First-principles data

DFT (r2SCAN) gives an In atom (neighbours O at 2.11, 2.11, 2.15, 2.16 and 2.24 Å; nearest metal Zn at 2.92 Å; 2.5 Å from the defect) at interstitial H (charge 0; as H on metal; nearest metals In at 2.3 Å, In at 2.5 Å, In at 2.6 Å, Ga at 2.7 Å and In at 2.8 Å) in low-density a-InGaZnO$_4$ (ρ = 4.75 g/cm³) (remark: a learned potential made the glass; the structure isn't a minimum in HSE06; this method's Ga and In couplings were 30 to 70% too small in two measured radicals; the isotropic part lacks core polarization; this form is never the stable one in HSE06) an isotropic hyperfine interaction with the indium-115 nucleus of -135 MHz, a ¹¹⁵In HFCC (smallest-magnitude principal component) of -132 MHz, a ¹¹⁵In A-tensor principal value (middle by absolute value) of -134 MHz and a ¹¹⁵In A-tensor principal value (largest by absolute value) of -138 MHz.